Within DFT (r2SCAN), Mg3ZnO4 (Cm) (remark: without LO-TO splitting) is found to have a top optical phonon of 555 cm-1.